Crystal, Space group, System, Functional, Remark, Result
Ca1 Ru4 Y5, P4/mmm, -, MACE-MPA-0 (machine-learned potential), -, lowest optical phonon at the zone centre (negative if imaginary) 31.15 cm⁻¹
(112̄0) Cd2 Hg1 Mg1 Te4 surface, P3m1, slab thickness = 9.2 Å, HSE06, -, mean distance to the nearest neighbour 2.770 Å; distance between the film's outermost nuclei 7.378 Å; shortest distance between two atoms 2.728 Å
(101) Se1 Si1 Y2 surface, I4₁/amd, slab thickness = 10.3 Å, LDA, -, density of states within about 0.2 eV of the Fermi level 0.198 states/eV per atom
C2 S1 Se1 Ti4, P6̄m2, -, PET-OMat-S (machine-learned potential), without LO-TO splitting, top optical phonon 588 cm-1
NaTaN2, I-42d, "neutral Ta interstitial, 32-atom cell, from the pure elements", optB86b-vdW, doubtful: it includes the strain energy of another functional's geometry, defect formation energy 3.73 eV
Al1 As2 Zr6, P6̄2m, -, PBEsol, -, computed band gap 0.00 eV
Al3 Pd1 Si2 Y3, -, "film, in (101̄0) orientation,, ≈12-Å-thick layer with the outermost Y substituted by Lu, indices in the ordered crystal's lattice basis", HSE06, -, density of states within about 0.2 eV of the Fermi level 0.203 states/eV per atom
C2 Cr2 Mo1 Zr1, P4mm, -, PBEsol, -, volume 11.6 Å³/atom
Bi1 In1, P4/nmm, -, OFR2, -, density of states within about 0.4 eV of the Fermi level 0.327 states/eV per atom
Cd2 Hg1 Mg3 S8 Zn2, C2, -, PBEsol, -, mean electron mass 0.18 m_e
(100) Al1 In2 Zr1 surface, I4/mmm, slab thickness = 4.1 Å, HISS, doubtful: it includes the strain energy of another functional's geometry, surface energy 1.44 J/m2
(100) Hf2 Mg3 N6 Ta1 surface, C2/m, slab thickness = 13.3 Å, r2SCAN, -, work function 2.13 eV